MoFeAl2 [P4/mmm] by DFT (r2SCAN) => formation energy per atom -0.16 eV/atom
EuPt2Si2 [I4/mmm] by DFT (r2SCAN) => formation energy per atom -1.00 eV/atom
InSr3O [P63/mmc] by r2SCAN+rVV10 => formation energy per atom -1.47 eV/atom
HfTl2Se3 [P21/m] by r2SCAN+rVV10 => formation energy per atom -1.03 eV/atom
BaCuPd2F8 [P-1] by r2SCAN+U => formation energy per atom -2.18 eV/atom
RhLa6O12 [R-3] by DFT (r2SCAN) => formation energy per atom -3.06 eV/atom
CsKTe5 [Cm] by r2SCAN+rVV10 => formation energy per atom -0.64 eV/atom
Ba2Fe4AsP3 [Amm2] by DFT (r2SCAN) => formation energy per atom -0.78 eV/atom